Computed values

When a missing O atom near the SiO₂-on-4H-SiC interface on the polar faces (model 3) (0.6 Å into the amorphous SiO2 from interface 2, the C face, (000-1), of 4H-SiC against SiO2, at a site bonded to 1 C + 1 Si) is calculated with TASK (remark: one site in one model; shallow levels aren't counted), the charge state of lowest formation energy for E_F from E_v to E_c of 4H-SiC is 0.00 e.